Simulation summary

With r²SCAN+rVV10, we obtain for Y5SnSe5 [#12] a band centre from the Fermi level (filled shells, Se 4p) of -4.11 eV.